Formula	Symmetry	System	Theory	Result
hexagonal Mo2P3	P-6m2	-	rev-vdW-DF2	N(E) within ~0.2 eV of EF 0.236 states/eV per atom
orthorhombic ScTiAu2	Pmma	-	PBEsol	N(E) within ~0.2 eV of EF 0.926 states/eV per atom; spin polarization around the Fermi energy 9.02 %
cubic CaYCuAl	F-43m	in the CaYCuGa lattice	PBEsol+SOC	N(E) within ~0.2 eV of EF 0.620 states/eV per atom; mean Fermi velocity ⟨vF⟩ 4.512 10⁵ m/s
rhombohedral Sc2SeO	R-3m	-	AM05	N(E) within ~0.2 eV of EF 0.198 states/eV per atom; mean Fermi velocity ⟨vF⟩ 2.704 10⁵ m/s
tetragonal HfScCu	I4mm	in the HfTiCu lattice	TM	N(E) within ~0.2 eV of EF 1.287 states/eV per atom; mean Fermi velocity ⟨vF⟩ 2.203 10⁵ m/s
orthorhombic Ta3Pb	Cmcm	-	PBEsol	N(E) within ~0.2 eV of EF 0.587 states/eV per atom
tetragonal MoSbBi	I4/mmm	-	HISS	N(E) within ~0.2 eV of EF 0.377 states/eV per atom
Y2ScCu3	P4/mmm	-	PBEsol	N(E) within ~0.2 eV of EF 0.599 states/eV per atom; Voigt–Reuss–Hill shear modulus 39.39 GPa; isotropic Young's modulus in the Voigt–Reuss–Hill (VRH) scheme 102.1 GPa; stiffness matrix element C11 130.4 GPa; stiffness matrix element C12 56.90 GPa; stiffness matrix element C13 61.85 GPa